Formula	Space group	System	Theory	Result
LaNi	P63/mmc	-	WC	electronic DOS in a window of about ±0.4 eV centered on the Fermi energy 0.963 states/eV per atom
BaSrNi₂Zn₂Si₂Ge₂	C222, orthorhombic	superlattice period 1 + 1	r2SCAN	electronic DOS in a window of about ±0.4 eV centered on the Fermi energy 0.338 states/eV per atom
TaRuCoAl intermetallic	F-43m, cubic	-	SOGGA	electronic DOS in a window of about ±0.4 eV centered on the Fermi energy 0.585 states/eV per atom; near-EF spin polarization 37.84 %; maximum site-projected spin moment 0.806 μ_B
CoRhIn₄ intermetallic	Pmmm, orthorhombic	superlattice period 1 + 1	HSE06	electronic DOS in a window of about ±0.4 eV centered on the Fermi energy 0.399 states/eV per atom
scandium monotelluride	P6₃/mmc, hexagonal	-	WC	electronic DOS in a window of about ±0.4 eV centered on the Fermi energy 0.693 states/eV per atom
FeCo2Zn	Fm-3m	-	HSE06	electronic DOS in a window of about ±0.4 eV centered on the Fermi energy 0.578 states/eV per atom; near-EF spin polarization -61.08 %; maximum site-projected spin moment 3.155 μ_B
TaNb2WGa2	P4mm	2 + 2 superlattice	r2SCAN+rVV10	electronic DOS in a window of about ±0.4 eV centered on the Fermi energy 0.617 states/eV per atom
MnMoIr6	P-6m2	1 + 1 superlattice	r2SCAN	electronic DOS in a window of about ±0.4 eV centered on the Fermi energy 0.735 states/eV per atom; near-EF spin polarization 37.36 %; maximum site-projected spin moment 3.512 μ_B
SrPtSnSiGe	P4mm, tetragonal	superlattice period 1 + 1	HSEsol	electronic DOS in a window of about ±0.4 eV centered on the Fermi energy 0.239 states/eV per atom
beta-W-type Nb₃In	-	-	LAK	electronic DOS in a window of about ±0.4 eV centered on the Fermi energy 1.291 states/eV per atom
Ag₂In₂SeSTe₂	R3m, rhombohedral	superlattice period 2 + 2	LDA	electronic DOS in a window of about ±0.4 eV centered on the Fermi energy 0.314 states/eV per atom
Sc4Mn2Fe2Si3Ge	Pm	4 + 4 superlattice	HSE06	electronic DOS in a window of about ±0.4 eV centered on the Fermi energy 0.370 states/eV per atom; near-EF spin polarization -42.28 %; maximum site-projected spin moment 4.018 μ_B